Computed values

Sn7ZnO8 (Pmm2) (-1.5% biaxial strain in the (001) plane, other dimensions held) was studied in r²SCAN+D3(BJ), where its conduction-band effective mass equals 0.42 m_0. Within PET-OMAD-S (machine-learned potential), Nb1 Si4 Ta2 V1 (Pmmm, #47) (remark: without LO-TO splitting) is found to have a highest Γ-point phonon frequency of 400 1/cm.